r²SCAN+rVV10 predicts that the reaction Ga-O + NH3 → Ga-NH2 + H-O of one molecule with one Ga-O bond in amorphous InGaZnO4 (at one 1.84 Å bond picked as typical, with the attacked Ga bonded to 4 O, and the leaving O to 2 Ga and 1 Zn at angles of 115° and 122° to the bond) (remark: this method missed its lab check on reaction energies; a learned potential made the glass; other bonds change too; the search is unsure in glasses with a metal; the attacked bond doesn't fully break; includes a lasting rearrangement of the glass) has a Δ_rG at 25 °C and gas partial pressures of 1 bar each of 2.09 eV, a Δ_rG at 400 °C and gas partial pressures of 1 bar each of 2.78 eV and a Δ_rG at 900 °C and gas partial pressures of 1 bar each of 3.66 eV.
r²SCAN+rVV10 predicts that the reaction Zn-O + NH3 → Zn-NH2 + H-O of one molecule with one Zn-O bond in amorphous phase of ZnSnO3 (one representative bond, r = 2.1 Å, attacked atom Zn (neighbors O ×6), leaving atom O (neighbors Zn ×3, Sn ×1, angles to the bond 89°/107°/148°)) (remark: this method missed its lab check on reaction energies; a learned potential made the glass; other bonds change too; the search is unsure in glasses with a metal; the energy may include a settling of the glass) has a Δ_rG at 25 °C and gas partial pressures of 1 bar each of 2.04 eV, a Δ_rG at 400 °C and gas partial pressures of 1 bar each of 2.73 eV and a Δ_rG at 900 °C and gas partial pressures of 1 bar each of 3.63 eV.
r²SCAN+rVV10 gives the reaction Si-O + H2 → Si-H + H-O of one molecule with one Si-O bond in amorphous SiOₓ with x = 1.5 (modelled as Si44O66) (at one 1.62 Å bond picked as typical, with the attacked Si bonded to 3 O and 1 Si, and the leaving O to 2 Si at an angle of 148° to the bond) (remark: this method missed its lab check on reaction energies; the glass is a bond-switching model) a Δ_rG at 25 °C and gas partial pressures of 1 bar each of 2.30 eV, a Δ_rG at 400 °C and gas partial pressures of 1 bar each of 2.76 eV and a Δ_rG at 900 °C and gas partial pressures of 1 bar each of 3.36 eV.
r²SCAN+rVV10 gives the reaction Ga-O + H2S → Ga-SH + H-O of one molecule with one Ga-O bond in amorphous Ga2O3 (at one 1.91 Å bond picked for a low transition state, with the attacked Ga bonded to 5 O, and the leaving O to 3 Ga at angles of 120° and 121° to the bond) (remark: this method missed its lab check on reaction energies; a learned potential made the glass; other bonds change too; the search is unsure in glasses with a metal; the attacked bond doesn't fully break) a Δ_rG at 25 °C and gas partial pressures of 1 bar each of 1.04 eV, a Δ_rG at 400 °C and gas partial pressures of 1 bar each of 1.69 eV and a Δ_rG at 900 °C and gas partial pressures of 1 bar each of 2.50 eV.
r²SCAN+rVV10 gives the reaction Al-O + NH3 → Al-NH2 + H-O of one molecule with one Al-O bond in amorphous phase of Al3O3N (at one Al–O bond (1.98 Å) chosen for its low-lying transition state, where the attacked Al has 4 O and 1 N neighbors and the leaving O has 3 Al, at 89° and 138° to the bond) (remark: this method missed its lab check on reaction energies; a learned potential made the glass; other bonds change too; the search is unsure in glasses with a metal; the attacked bond doesn't fully break) a Δ_rG at 25 °C and gas partial pressures of 1 bar each of 1.03 eV, a Δ_rG at 400 °C and gas partial pressures of 1 bar each of 1.67 eV and a Δ_rG at 900 °C and gas partial pressures of 1 bar each of 2.49 eV.
r²SCAN+rVV10 gives the reaction Si-N + CH3OH → Si-OCH3 + H-N of one molecule with one Si-N bond in amorphous phase of Si2N2O (one typical site, r(Si–N) = 1.69 Å, CN of attacked Si = 1 O + 3 N, CN of leaving N = 3 Si, θ(Si–N–Si) = 90°, 156° from the reacting bond) (remark: this method missed its lab check on reaction energies; a learned potential made the glass; other bonds change too; the attacked bond doesn't fully break) a Δ_rG at 25 °C and gas partial pressures of 1 bar each of 3.37 eV, a Δ_rG at 400 °C and gas partial pressures of 1 bar each of 4.17 eV and a Δ_rG at 900 °C and gas partial pressures of 1 bar each of 5.19 eV.
r²SCAN+rVV10 predicts that the reaction B-O + CH3OH → B-OCH3 + H-O of one molecule with one B-O bond in borophosphosilicate glass with a 3:2:14 molar ratio of boron to phosphorus to silicon (model composition Si28B6P4O75) (for one 1.37 Å B–O bond chosen for a low-energy transition state, attacked B bonded to 3 O, leaving O bonded to 1 B and 1 Si with a bond angle of 125°) (remark: this method missed its lab check on reaction energies; the glass is a bond-switching model) has a Δ_rG at 25 °C and gas partial pressures of 1 bar each of 0.34 eV, a Δ_rG at 400 °C and gas partial pressures of 1 bar each of 0.98 eV and a Δ_rG at 900 °C and gas partial pressures of 1 bar each of 1.80 eV.
r²SCAN+rVV10 gives the reaction Ca-O + NH3 → Ca-NH2 + H-O of one molecule with one Ca-O bond in amorphous phase of CaMgSi2O6 (one 2.36 Å bond picked as representative, attacked Ca with 6 O and leaving O with 1 Si + 1 Mg + 1 Ca at 104°/129° to the bond) (remark: this method missed its lab check on reaction energies; a learned potential made the glass; other bonds change too; the search is unsure in glasses with a metal; the attacked bond doesn't fully break) a Δ_rG at 25 °C and gas partial pressures of 1 bar each of 2.28 eV, a Δ_rG at 400 °C and gas partial pressures of 1 bar each of 2.93 eV and a Δ_rG at 900 °C and gas partial pressures of 1 bar each of 3.74 eV.